Calculated properties

| crystal | symmetry | system | method | Sn isomer shift δ (vs. CaSnO3 or SnO2) [mm/s] | Mössbauer quadrupole splitting of tin [mm/s] | EFG tensor eigenvalue Vzz for Sn [×10²¹ V/m²] | EFG asymmetry parameter η at the Sn site |
|---|---|---|---|---|---|---|---|
| monoclinic Sc8GaSn2 | C2/m, #12 | 119Sn Mössbauer effect | r2SCAN | 1.69 | -0.74 | 8.85 | 0.26 |